## GeMgPdPt(110) surface [F-43m, cubic], slab thickness = 6.6 Å
DFT (PBEsol) results
work function: 4.46 eV

## Ca2N5W2(001) surface [C2/m, monoclinic], slab thickness = 22.8 Å
r2SCAN meta-GGA results
work function: 2.78 eV